MoS3Se3W2, nanosheet, uniaxial strain of -1.2% in the sheet plane, transverse to the shortest primitive vector; GLLB-SC; calculated band-gap energy: 2.44 eV
rhombohedral AgOTeY (space group R3m, rhombohedral); PBEsol; lattice parameter a: 3.893 Å; c-axis length: 18.38 Å; theoretical density: 7.029 g/cm^3; mean NN distance: 2.511 Å